When a surface Hf atom (bonded to 3 O, 4 F and H; 2.2 Å below the adsorbate-free surface's top heavy atom) beside intact adsorbed SiHMe3 on fluorinated m-HfO2(-111) at a coverage of 18.3 F atoms nm⁻² (adsorbed at an areal density of 0.76/nm²) is calculated with r2SCAN ΔSCF on r2SCAN+rVV10 geometries (remark: its lab check passed, but had no case like this; the surface is metastable, as it has a lower form; its calibration, in a metal, may not carry over; a bond of the surface opens; less sure for a transition metal in a compound), the Hf 4f7/2 core-level binding energy (CLBE, from the surface's pre-adsorption vacuum level, aligned to one measured peak) is 24.63 eV.